First-principles data

Cr2Ir4Rh3 [C2/m]; r2SCAN; average Bader volume of Cr 9.1 Å3; average Bader volume of Rh 13.9 Å3; average Bader volume of Ir 16.0 Å3
Mg2RhIrSn4 [Amm2]; r2SCAN; average Bader volume of Mg 7.1 Å3; average Bader volume of Rh 25.4 Å3; average Bader volume of Ir 28.6 Å3; average Bader volume of Sn 23.7 Å3
CrGeMn3 [Cm]; r2SCAN; average Bader volume of Cr 13.0 Å3; average Bader volume of Mn 13.3 Å3; average Bader volume of Ge 18.5 Å3
INdO9V2 [Pbcm]; r2SCAN; average Bader volume of Nd 16.0 Å3; average Bader volume of V 7.2 Å3; average Bader volume of I 15.0 Å3; average Bader volume of O 15.3 Å3